First-principles data

* AbA BcB-stacked Janus bilayer WSSe (Se-W-S/S-W-Se), +2% equibiaxial strain, bottom-up stacking notation, uppercase anions: HSE06 on r2SCAN+rVV10 geometries (remark: not checked against measurements) energy separation of the two uppermost valence bands at the K point 67 meV, atom-averaged electrostatic potential of the upper layer minus that of the lower layer -62.4 mV